Computed values

Within DFT-r2SCAN, HfTa2Al2(100) surface in P4/mbm, no. 127 (10.7 Å slab) is found to have a surface formation energy of 2.72 J m-2.
Within DFT-HSE06, ruthenium replacing iridium in IrP2 in P21/c, no. 14 (1/12 substitution) is found to have a calculated largest energy gap near the Fermi level of 1.172 eV and a calculated occupied-unoccupied gap of 0.000 eV. In the lab, undoped IrP2 (P21/c) shows an optical gap of 1.1 eV (300 K, direct).
Zr2Fe2In in P4/mbm was studied in DFT-PBEsol, where its density of states within about 0.4 eV of the Fermi energy equals 0.942 states/eV per atom, its spin polarization P close to the Fermi level equals -19.12 % and its largest local spin magnetic moment μ_spin equals 1.552 Bohr magnetons.
The (11-20) surface of YInSnBr6 in P312 (11.1 Å film) was studied in DFT-r2SCAN, where its surface formation energy equals 0.18 J m-2.
Within DFT (LDA), CdZn2S2Se(11-20) surface in R3m, no. 160 (5.9 Å slab) is found to have an electron affinity χ of 4.20 eV.
Titanium replacing yttrium in YCoSi in P4/nmm, no. 129 (1/8 substitution) was studied in DFT-HSE06, where its density of states within about 0.4 eV of the Fermi energy equals 0.363 states/eV per atom.
Within TM, tantalum replacing niobium (site 2 of 2) in ordered NbMoS1.5Se2.5 in P3m1, no. 156 (1/6 substitution) is found to have a density of states within about 0.4 eV of the Fermi energy of 0.437 states/eV per atom.
Within MGGAC, Zr3Ti3GeSi2(10-10) surface in P-62m, no. 189 (12.2 Å slab) is found to have a work function of 3.73 eV.
Au2Cu3InSn6(10-10) surface in P-3m1, no. 164 (3.7 Å slab) was studied in DFT-PBEsol, where its surface formation energy equals 0.64 J m-2.
Within DFT-r2SCAN, the (100) surface of LaIrGa3 in I4mm (4.3 Å film) (remark: doubtful) is found to have a density of states within about 0.2 eV of the Fermi energy of 0.842 states/eV per atom.
Within HSE12s, PtCoGe(11-20) surface in P3m1, no. 156 (8.1 Å slab) (remark: doubtful: it includes the strain energy of another functional's geometry) is found to have a surface formation energy of 0.40 J m-2.
Within DFT-PBEsol, K5CoPoO2 in P4/mmm, no. 123 is found to have a largest local spin magnetic moment μ_spin of 1.640 Bohr magnetons.
Within sX-LDA, a slab model of the (100) surface of Ba2OHI (thickness: approx. 12 Å, indexing: ordered cell, substitution: Pb for outermost Ba) is found to have a calculated E_g^dir of 2.610 eV.
Within DFT-HSE06, CrTaC2 in P4/mmm, no. 123 is found to have a density of states within about 0.2 eV of the Fermi energy of 0.125 states/eV per atom, a spin polarization P close to the Fermi level of 2.98 % and a largest local spin magnetic moment μ_spin of 2.505 Bohr magnetons.
Within TM, Y2Pt2Ga in P4/mbm, no. 127 is found to have a calculated energy gap of 0.00 eV.
Pd7SeTe8 in C2/m, no. 12 (middle impurity pair) was studied in PET-OMat-S (machine-learned potential) (remark: doubtful: the cell, or its vacuum, may be too small for this result), where its defect pairing energy (negative when pairing is favourable) equals -0.158 eV.
Within evGW0@PBEsol, a sheet of As2Se3 in P-3m1 (1 layer) is found to have a calculated energy gap of 1.19 eV. When bulk As2Se3 (amorphous) is measured, the optical gap is 1.8 eV (bulk glass).
ScBiSe3 in P21/m was studied in DFT-HSE06, where its cell parameter a equals 6.712 Å, its unit-cell edge length b equals 3.988 Å, its c-axis length equals 11.06 Å, its crystallographic density D_x equals 5.686 g/cm3, its mean nearest-neighbour (NN) spacing equals 2.720 Å and its lattice angle β of the conventional cell equals 104.4 deg.
Yttrium replacing tin in Ca2SnO4 in Pbam, no. 55 (1/4 substitution) was studied in DFT-HSE06 (remark: doubtful: it includes the strain energy of another functional's geometry), where its ΔE_sub equals -1.98 eV.
WMo2O6 in P42/mnm, no. 136 was studied in r2SCAN+rVV10, where its calculated energy gap equals 0.00 eV.
Zr2Ti4NbN7 in R-3m, no. 166 was studied in PET-OMAD-S (machine-learned potential), where its bulk modulus K equals 258 GPa.
Within DFT-PBEsol, RhAl2Cu2 in P4/m is found to have a calculated energy gap of 0.00 eV.
Zn substituting for In in InGaSeTe in P63mc (1 in 8) was studied in HSE06+D3(BJ) (remark: doubtful), where its calculated largest energy gap near the Fermi level equals 0.766 eV, its total spin moment m_s of the cell equals 0.500 Bohr magnetons and its largest local spin magnetic moment μ_spin equals 0.060 Bohr magnetons.
Within SCAN+rVV10, ordered Sc0.8Ga0.2N(010) surface in Immm, no. 71 (6.7 Å slab) is found to have an IP of 4.00 eV.